{"formula": "V₃Al", "sg": "#63", "xc": "DFT-PBEsol", "Voigt–Reuss–Hill shear modulus [GPa]": 59.99, "E_Hill [GPa]": 161.2, "polycrystalline Poisson's ratio ν (Hill average)": 0.344, "polycrystalline longitudinal elastic wave velocity vl [km/s]": 6.734, "isotropic aggregate VS [km/s]": 3.288, "θD from the mean sound velocity [K]": 462.4}